HfTaS3Se (#156)
functional: PBE+D3(BJ)
heat of formation: -1.32 eV atom⁻¹